DFT results

rhombohedral Li2TaNbO6 (R-3) was studied in DFT-PBE, where its hole effective mass (harmonic mean over directions) equals 1.868 m₀.

triclinic ReSSe (P-1) (under biaxial strain of +2% in the (001) plane, other dimensions fixed) was studied in DFT (LDA), where its hole effective mass (harmonic mean over directions) equals 0.752 m₀.

Within LAK, MgSnSi2O7 (C2) (remark: doubtful) is found to have a hole effective mass (harmonic mean over directions) of 2.551 m₀.

Ga5AlP6 (Cm) (+1.5% shear strain between [001] and [010]) was studied in DFT-PBE (remark: doubtful: the result may have an error that comes from the set-up or the analysis), where its hole effective mass (harmonic mean over directions) equals 0.242 m₀.